Formula  Space group  Functional  Magnetic moment per atom [μ_B/atom]
Y6ZnBi2  P-62m  r2SCAN  0.68